| compound | system | theory | remark | out-of-plane IR intensity per cell [km/mol] |
|---|---|---|---|---|
| α-cristobalite SiO2(101) with 4.9 single silanols per nm² | band of the torsion of OH bonded to Si (mixed with the torsion of OH bonded to B; one mode per cell) at the reacting site before the step B-O-H* + HfCl4 → B-O-HfCl3* + HCl (earlier: BCl3 binds at O-H and loses Cl as HCl, then H2O replaces the grafted group's Cl with OH, releasing HCl (twice)), 1.6 nm² cell | DFT-PBEsol | not checked against measurements | 0.0 |
| AlN(10-10), with one NH2 on each top Al and one H on each top N | band of the wag of NH2 bonded to Al (mixed with the torsion of NH2 bonded to Al; 5 modes per cell) at the reacting site before the step N-H* + HfCl4 → N-HfCl3* + HCl, 0.9 nm² cell | DFT-PBEsol | not checked against measurements | 0.8 |